monoclinic AgSc2P2O in C2/m, No. 12
functional: r2SCAN+D3(BJ)-ATM
formation energy: -1.69 eV per atom

cubic Zn3V in Fm-3m, No. 225
functional: DFT-HSE06
formation energy: -0.06 eV per atom

tetragonal Zn2Co3V in P4/mmm, No. 123
functional: PET-OMat-S (machine-learned potential)
formation energy: -0.10 eV per atom

cubic RhMn3 in Pm-3m, No. 221
functional: DFT (LDA)
remark: doubtful: a missing or small moment may come from starting with too little spin, or none
formation energy: 0.00 eV per atom

rhombohedral Li4CaP2 in R-3m, No. 166
functional: DFT (LDA)
remark: doubtful: it includes the strain energy of another functional's geometry
formation energy: -0.91 eV per atom

tetragonal InCuMg2S4 in I-42m, No. 121
functional: vdW-DF
formation energy: -1.14 eV per atom

La2B in R-3m
functional: DFT-r2SCAN
formation energy: 0.06 eV per atom

SrMg2PtGe in I4mm
functional: DFT-PBEsol
formation energy: -0.63 eV per atom

rhombohedral Al2Ga2AsSb3 in R3m, No. 160
functional: MACE-MPA-0 (machine-learned potential)
formation energy: -0.20 eV per atom

cubic InY3N in Pm-3m, No. 221
functional: DFT-HSE06
formation energy: -1.14 eV per atom

trigonal Ti2N2Se in P-3m1, No. 164
functional: DFT-PBEsol
formation energy: -1.44 eV per atom

tetragonal Hf3BC3 in P4/mmm, No. 123
functional: DFT-HSE06
formation energy: -0.85 eV per atom